Calculations on the gas-phase ligand exchange MoCp2Cl2 + Al(CH3)3 → Mo(CH3)Cp2Cl + Al(CH3)2Cl with ωB97X-D3(BJ) yield a R_Mo–Cl (reacting bond in reactant 1) of 2.44 angstrom, a Mo–Cl Mayer bond order in the first reactant (reacting bond) of 0.91, a Hirshfeld charge q_Mo in reactant 1 of 0.50 e, a second reactant's reacting Al–C bond length of 1.96 angstrom, a Mayer bond order of the reacting Al-C bond in the second reactant of 1.05 and a net atomic charge of Al in the second reactant from Hirshfeld analysis of 0.59 e.
Calculations on interstitial hydrogen in amorphous indium gallium zinc oxide (In:Ga:Zn = 3:1:2) (E$_{F}$ at the CBM, referenced to ½H$_{2}$) with HISS (remark: a learned potential made the glass; not checked against measurements) yield a SD over samples of the formation energy at the ground-state site, q = +1 of 0.12 eV.
With r2SCAN+rVV10, we obtain for a surface O atom (bonded to H and 2 La, and to Zr of the adsorbate; level with the adsorbate-free surface's top heavy atom) beside the adsorbed product of the step O-H* + O-Zr(NMe2)3* → (O)2Zr(NMe2)2* + HNMe2 (earlier: Zr(NMe2)4 binds at O-H and loses NMe2 as HNMe2) on (0001)-oriented hexagonal La$_{2}$O$_{3}$ with a hydroxylated surface carrying 10.0 OH sites per nm² (at a coverage of 0.83/nm²) (remark: one of several forms of this termination; the surface is metastable, as it has a lower form; the product may have lower forms) an O–H bond length of 0.96 angstrom, an O-La bond length (min) of 2.54 angstrom, a d$_{max}$(O–La) of 2.56 angstrom and a distance from surface O to the bonded Zr atom of the adsorbate of 2.26 angstrom.
Calculations on a surface C atom (bonded to 3 H, and to C of the adsorbate; 0.1 Å below the adsorbate-free surface's top heavy atom) beside reacted acetylacetone (enol) (turned into C6H11O2 (with CH3 from the slab, on Si)) on amorphous SiO2 with 2.1 OSiMe3 and 2.1 OH per nm² (coverage 0.69 per nm²) with HSE06 ΔSCF on r2SCAN+rVV10 geometries (remark: its lab check passed, but had no case like this; one small patch, and a learned potential made the glass; the surface is metastable, as it has a lower form; other products may be lower) yield an E$_{B}$(C 1s) (adsorbate-free surface E$_{vac}$ = 0, calibrated to one experimental line) of 289.47 eV.
Calculations on AlCl3 on Al/Ir-terminated IrAl(110) in the presence of preadsorbed CH2CHCH2 (2.9 × 10¹⁴ cm⁻²) (in-plane cell area 1.02 nm²) with rev-vdW-DF2 (remark: this method missed its lab check on clean surfaces) yield a ΔE$_{ads}$ (negative for stable adsorption) of -2.49 eV and an E$_{ads}$ − E$_{ads}$(clean surface), positive if weaker of -0.41 eV.
Calculations on gaseous FeO2 (name: iron dioxide) with G0W0@ωB97X-D3(BJ)//ωB97X-D3(BJ) (remark: not checked against measurements; a ground state's spin is unsure) yield an IE of occupied level 7, numbered from the top with degenerate levels merged of 12.5 eV, an IE of occupied level 8, numbered from the top with degenerate levels merged of 12.6 eV, an IE of occupied level 9, numbered from the top with degenerate levels merged of 13.7 eV, an IE of occupied level 10, numbered from the top with degenerate levels merged of 13.8 eV, an IE of occupied level 11, numbered from the top with degenerate levels merged of 15.1 eV and an IE of occupied level 12, numbered from the top with degenerate levels merged of 15.2 eV.
Calculations on a single Sb adatom at a B step (with a triangular microfacet) of Ag(111) with transition-state theory on RPBE with r2SCAN+rVV10's prefactor (remark: the same calculation in r2SCAN+rVV10 missed its lab check on barriers) yield a rate constant k(25 °C) per path for descent of the step by hopping of 390 s⁻¹, a rate constant k(100 °C) per path for descent of the step by hopping of 34000 s⁻¹, a rate constant k(250 °C) per path for descent of the step by hopping of 5.5e+06 s⁻¹ and a rate constant k(400 °C) per path for descent of the step by hopping of 9.3e+07 s⁻¹.
Calculations on $\mathrm{Li_{Zn}}$-$\mathrm{In_{Zn}}$ in ZnSe (charge 0, atom: In with 4 Se at 2.55 to 2.60 Å, part of the defect) with DFT (r2SCAN) yield a QTAIM atomic charge of In in the ground state of 1.12 e.
With ωB97M-V/SMD//B3LYP-D4, we obtain for the second saddle point on the path by which water, aided by NH$_{3}$, cleaves the Si–N bond of the silicon nitride model compound Si(NHSiH$_{3}$)(NH$_{2}$)$_{2}$-NHSiH$_{3}$ in aqueous solution (3 further explicit waters, etchant at 1 mol/L, associative path; at this point: 2 H transfers) a Wiberg bond order (WBO) of the silicon–nitrogen bond to the leaving group of 0.68, a net atomic charge of the silicon centre from intrinsic atomic orbitals of 1.69 e and a q$_{IAO}$(leaving N) of -1.15 e.
With HSE06 + one-dimensional multiphonon theory, we obtain for $\mathrm{Vac_{O}}$ in cubic Sc$_{2}$O$_{3}$ (net magnetization 1 μB (q = +1), 0 μB (q = 0)) (remark: other routes probably dominate; such values missed their lab check badly, and real capture can be far faster) a direct multiphonon-emission cross section for conduction-band electron capture at 300 K, q = +1 of 1e-15 cm², a direct multiphonon-emission cross section for conduction-band electron capture at 150 K, q = +1 of 1.4e-15 cm², a direct multiphonon-emission cross section for conduction-band electron capture at 450 K, q = +1 of 1e-15 cm², a direct multiphonon electron capture coefficient at 300 K for the defect in charge state +1 of 1.1e-08 cm³/s and an E$_{a}$ of the electron capture cross section around 300 K, defect initially in charge state +1 of 0.00 eV.
Calculations on the reaction Ru(CH2C(CH)CH2)(CO)3* → Ru(CO)3* + CH2C(CH)CH2* on Al/Ru-terminated RuAl(110) with RPBE//rev-vdW-DF2 (remark: this method puts whole depositions too far uphill; a ligand is bound by another atom than usual) yield an energy of reaction with all species adsorbed separately of 0.21 eV.
With PBEsol ΔSCF on r2SCAN+rVV10 geometries, we obtain for a C atom (bonded to 3 H and C; one of 2 alike) of intact adsorbed acetylacetone (enol) on F/a-Al$_{2}$O$_{3}$ at 7.2 F atoms nm⁻² (at a coverage of 0.90/nm²) (remark: not checked against measurements; one small patch, and a learned potential made the glass; the surface is metastable, as it has a lower form) a C 1s core-level shift relative to C bonded to 3 H and C in gas-phase Hacac, averaged over 2 such atoms of 0.47 eV.
Calculations on substitutional Cl on N sites at the (10$\bar{1}$2) twin boundary of WC-type TaN (0.69 nm² per solute atom) with RPBE (remark: not checked against measurements) yield a Rice-Wang strengthening energy per solute atom (positive = strengthening, negative = embrittling), solute in its most stable site on either fracture surface of -4.20 eV.
With DFT (r2SCAN), we obtain for an O atom (bonded to 4 In; 3.35 Å from the defect) at an O vacancy holding two H (charge +2; as one H on metal and a hydroxyl; the missing O was bonded to 1 In and 3 Zn; nearest metals Zn at 1.7 Å, In at 1.9 Å, Zn at 2.2 Å, Zn at 2.7 Å and In at 3.3 Å) in non-crystalline In-Zn oxide of metal composition In:Zn = 1:2 (remark: not checked against measurements; a learned potential made the glass; without the cell's charged background, about 0.2 eV higher per unit of positive charge; with the core hole its sign may differ) an O 1s BE shift (initial state only) vs. mean O BE of the defect-free film of 0.20 eV and a defect-induced initial-state shift in the O 1s binding energy of the same atom of -0.02 eV.
Calculations on the band of the antisymmetric Mo-O stretch of O bonded to Mo (one mode per cell) at the reacting site after the step O-H* + MoO2Cl2 → O-MoO2Cl* + HCl on Si$_{0.5}$Ge$_{0.5}$(100), with OH on each dimer's Si and H on its Ge, on alternate sides of the row (1.2 nm² surface cell) with r2SCAN+rVV10 (remark: one random arrangement of the alloy; the product may have lower forms) yield a mean internuclear distance r of the bonds taking part in the stretch of 1.698 angstrom and a Cartesian spring constant between the bonded atoms along the internuclear axis of 46.3 eV/Å².
With r2SCAN on r2SCAN+rVV10 geometries, we obtain for the reaction Nb-O + CH3OH → Nb-OCH3 + H-O of one molecule with one Nb-O bond in amorphous phase of Nb$_{2}$O$_{5}$ (local geometry of one site selected for a low transition state: Nb–O 2.05 Å, Nb–O–Nb 135°, 6 O nearest neighbours at the attacked Nb, 2 Nb at the leaving O) (remark: barely checked against measurements; a learned potential made the glass; probably about 0.2 eV too low, to judge by coupled cluster on molecules; the search is unsure in glasses with a metal; the attacked bond doesn't fully break) an E$_{TS}$ (vs. free gas + empty glass) of 0.61 eV and an E$_{a}$ (from the molecule's lowest state next to the bond) of 1.06 eV.
Calculations on an O atom (bonded to 3 Ga; 2.63 Å from the defect) at an O vacancy holding one H (charge +1; as H on metal; the missing O was bonded to 3 Ga; nearest metals Ga at 1.8 Å, Ga at 2.1 Å, Ga at 2.9 Å, Ga at 3.1 Å and Ga at 3.7 Å) in non-crystalline Ga-Zn oxide of metal composition Ga:Zn = 5:1 with DFT (r2SCAN) (remark: such values missed their lab check; a learned potential made the glass; includes a lasting rearrangement of the glass) yield a ¹⁷O C_Q of 5.65 MHz and an electric field gradient asymmetry parameter of 0.41.
With LAK on r2SCAN geometries, we obtain for a Ga atom (bonded to 5 O at 1.87 to 1.98 Å) in non-crystalline In-Ga oxide of metal composition In:Ga = 1:5 (pristine, quenched model 3) (remark: such values missed their lab check; a learned potential made the glass; the sign means little, as η is near 1) a ⁷¹Ga quadrupole coupling constant (C_Q) of 15.1 MHz.
With PBEsol (partly with r2SCAN force constants) + T-matrix and Boltzmann transport, we obtain for Er on Hf's site in monoclinic HfO2 (P21/c) (charge -1, no free-carrier scattering, 1e20 defects/cm³, averaged over directions) (remark: the same calculation in r2SCAN missed its lab check on dopants that give free carriers; the defect's scattering is probably a little low; the host's anharmonic force constants fit less well than usual) a k$_{L}$ (T = 200 K) of 20.9 W/(m K), a k$_{L}$ (T = 400 K) of 9.31 W/(m K) and a k$_{L}$ (T = 600 K) of 6.22 W/(m K).
Calculations on MgZnO2 (Pmc21) with In on 12.5% of the Mg sites (2.6×10²¹ cm⁻³) (ordered alloy, periodic array of neutral dopants, at the undoped r2SCAN lattice, no spin-orbit coupling) with DFT (r2SCAN) (remark: not checked against measurements) yield a band-unfolding weight on the Fermi surface of 69 %, a site-projected band weight on In (Fermi surface) of 26 % and a wavefunction weight of the undoped band on the replaced atom at k$_{F}$ of 1.0 %.
Calculations on gaseous Ge(OH)(dmamp) (name: (1-dimethylamino-2-methyl-2-propoxo)(hydroxo)germanium) with G0W0@ωB97X-D3(BJ)//ωB97X-D3(BJ) yield an IE of occupied level 7, numbered from the top with degenerate levels merged of 12.7 eV, an IE of occupied level 8, numbered from the top with degenerate levels merged of 12.8 eV, an IE of occupied level 9, numbered from the top with degenerate levels merged of 13.6 eV, an IE of occupied level 10, numbered from the top with degenerate levels merged of 13.9 eV, an IE of occupied level 11, numbered from the top with degenerate levels merged of 14.3 eV and an IE of occupied level 12, numbered from the top with degenerate levels merged of 14.5 eV.
With ωB97M-V/C-PCM//B3LYP-D4, we obtain for the aqueous cleavage of the Si-O bond of SiH3-OH by water (3 further explicit waters, in pure water, an alternative to the lowest path found, direct path with no adduct) (remark: this method missed its lab check) a free energy of activation ΔG$_{act}$ (25 °C, max. rise from reactants or any prior minimum) of 101.2 kJ/mol.
With scalar-relativistic r2SCAN, we obtain for a single gas-phase pair of neutral Ta and Pb atoms (lowest state identified, spin-unrestricted SCF) a ⟨S²⟩ at 1 Å of 0.75, a ⟨S²⟩ at 1.1 Å of 0.75, a ⟨S²⟩ at 1.2 Å of 3.76, a ⟨S²⟩ at 1.3 Å of 3.77, a ⟨S²⟩ at 1.4 Å of 3.79 and a ⟨S²⟩ at 1.5 Å of 3.80.
With rev-vdW-DF2, we obtain for a bilayer of BiTeI (I-Bi-Te from the bottom) on BiTeI (Te-Bi-I from the bottom) in AbC BcA stacking (stacking written from the bottom layer up, anion sites capitalized) (remark: not checked against measurements; sensitive to the choice of valence shells) a ΔE$_{stack}$ vs. AbC AbC of 3.79 meV per unit cell and a van der Waals gap (distance between facing atomic planes) of 3.307 angstrom.
Calculations on the etch step CH2F2(g) → CH2F (on 1 O) + F (on 1 W) (CH2F2 breaking its C-F bond) on unmodified (001) face of monoclinic-phase WO$_{3}$ (1.08 nm² supercell) with r2SCAN+rVV10 yield a zero-point correction to the activation barrier from the adsorbed state of -0.02 eV, a zero-point correction to the apparent activation barrier, measured from the separated reactants of 0.02 eV, a zero-point energy correction to the pre-reaction adsorption energy of 0.04 eV and a zero-point energy correction to the reaction energy, from separated reactants to product of 0.05 eV.
With ωB97M-V/C-PCM//B3LYP-D4, we obtain for the aqueous cleavage of the In-N bond of In(OH)2(H2O)-NHIn(OH)2(H2O) (a cluster model of InN) by acid hydrolysis with H3O⁺ (3 further explicit waters, etchant at 1 mol/L, hydrolysis) (remark: this method missed its lab check; the change with temperature is unreliable; the metal has fewer neighbors than in many solids, so may react far more easily than its film; the metal may hold too few waters; ωB97M-V's barriers on metals are below measured ones; forms with a further bridge, which can be much lower, were left out) a log10 of the Eyring rate constant per bond (s⁻¹) at 80 °C and 1 M etchant of 1.2 and a log10 of the Eyring rate constant per bond (s⁻¹) at 160 °C and 1 M etchant of 3.5.
Calculations on a Ga atom (bonded to 4 O; 3.54 Å from the defect) at an O vacancy (charge +2; the missing O was bonded to 2 In and 1 Ga; nearest metals Ga at 2.3 Å, In at 2.5 Å, In at 2.5 Å, Ga at 2.6 Å and In at 2.9 Å) in amorphous In-Ga oxide (In:Ga = 3:1) with DFT (r2SCAN) (remark: not checked against measurements; a learned potential made the glass; without the cell's charged background, about 0.2 eV higher per unit of positive charge; with the core hole its sign may differ) yield a Ga 1s BE shift (initial state only) vs. mean Ga BE of the defect-free film of 0.11 eV and a defect-induced initial-state shift in the Ga 1s binding energy of the same atom of -0.03 eV.
Calculations on the nearest metal to an H on metal at an O vacancy holding one H (charge +1) in amorphous In-Ga-Zn-O (In:Ga:Zn = 1:4:1) with LAK ΔSCF on r2SCAN geometries (remark: not checked against measurements; a learned potential made the glass) yield a 1σ spread of the Ga 2p core-level binding-energy shift over 21 sites where that atom is Ga of 0.31 eV.
Calculations on the wet-etch reaction in which HF in water breaks the Si-Si bond of silicon modeled as a Si(OH)$_{3}$-SiH$_{2}$F cluster (1 M etchant, 3 more waters treated explicitly, associative channel, distinct from the lowest-lying path found) with PBE0-D3(BJ)/SMD//B3LYP-D4 (remark: this method missed its lab check) yield a free energy of activation ΔG$_{act}$ (25 °C, max. rise from reactants or any prior minimum) of 79.1 kJ/mol.
With a mean-field microkinetic model on r2SCAN+rVV10//rev-vdW-DF2 (worse than guessing on published processes), we obtain for thermal ABC-type ALD of Ti5Si3 (A = TiI4, B = SiCl4, C = H2) on Si/Ti-terminated Ti5Si3(0001) (doses: 10 Pa for 2 s then 100 Pa for 10 s then 100 Pa for 10 s, with 5 s purges) (remark: this model missed its lab check; some by-products' volatility is assumed; etching; that may be false, as this functional puts deposition too far uphill) a net growth per cycle of silicon at a deposition temperature of 300 °C of -0.28 atoms/nm², a net growth per cycle of titanium at a deposition temperature of 300 °C of -0.46 atoms/nm², a net growth per cycle of silicon at a deposition temperature of 400 °C of -0.75 atoms/nm² and a net growth per cycle of titanium at a deposition temperature of 400 °C of -1.3 atoms/nm².
With ωB97M-V/SMD//B3LYP-D4, we obtain for aqueous-phase scission of the scandium–oxygen bond in ScF$_{2}$(H$_{2}$O)-OSc(OH)$_{2}$(H$_{2}$O) (a molecular model for Sc$_{2}$O$_{3}$) by H$_{2}$O$_{2}$ (whose oxygen–oxygen bond stays intact) (3 additional explicit water molecules, 1 M etchant, pathway in which the metal first binds the incoming group) (remark: this method missed its lab check; includes the metal's uptake of water; the metal may hold too few waters; forms with a further bridge, which can be much lower, were left out) a relative electronic energy of intermediate 3 (bond intact, new non-water group bound to the metal) vs. separated reactants of -166.4 kJ/mol, an electronic energy of the fourth transition state (Sc–O bond breaking) with respect to the isolated reactants of -129.4 kJ/mol and an electronic energy ΔE of the product complex referenced to the free reactants of -128.8 kJ/mol.
With HSE06 on r2SCAN geometries, we obtain for an In atom (neighbours O at 2.14, 2.14, 2.17, 2.22, 2.24 and 2.32 Å; nearest metal Zn at 3.09 Å; 4.32 Å from the defect) at an O vacancy holding one H (charge 0; as H on metal; the missing O was bonded to 3 In; nearest metals In at 2.3 Å, In at 2.3 Å, In at 3.0 Å, Zn at 3.2 Å and Ga at 3.2 Å) in InGaZnO$_{4}$ (amorphous, low density, 4.75 g/cm³) (remark: not checked against measurements; a learned potential made the glass; this method's Ga and In couplings were 30 to 70% too small in two measured radicals; the isotropic part lacks core polarization; this form is never the stable one in HSE06) an isotropic part of the ¹¹⁵In hyperfine tensor of 35.7 MHz, a smallest-magnitude principal value of the ¹¹⁵In hyperfine tensor of 34.7 MHz, a ¹¹⁵In HFCC (intermediate-magnitude principal component) of 35.1 MHz and a largest-magnitude eigenvalue of the In-115 hyperfine matrix of 37.4 MHz.